| formula | system | theory | remark | result |
|---|---|---|---|---|
| As-on-Ga substitution close to the HfO2/GaAs(110) heterointerface | depth 1.1 Å into GaAs from interface 2 (bottom GaAs(110)/HfO2 interface), bonded to 3 As and 1 O | HSE06 | one site in one model; a metastable level; includes a wider rearrangement of the stack; the defect moves or rebonds away from this site; not converged with the cell's size; this method missed its lab check | thermodynamic charge-state transition energy (-1/-2) from the valence band top of GaAs 0.61 eV; depth of the (-1/-2) level below the GaAs conduction band minimum 0.64 eV; (-1/-2) charge transition level above the VBM of amorphous HfO2 3.72 eV; CTL (-1/-2) depth below the a-HfO2 CBM 1.83 eV |
| interstitial H near the interface of Al2O3 on As-terminated GaAs(001) | 7.3 Å into the GaAs from interface 2, the lower As-terminated (001) face of GaAs against Al2O3, bonded to 1 As + 1 Ga at charge +1, bonded to 1 Ga at charge -1 | r²SCAN | one site in one model; a metastable level in HSE06; its depth differs with its charge; the same calculation in HSE06 missed its lab check | thermodynamic charge-state transition energy (0/-1) from the valence band top of GaAs 0.44 eV |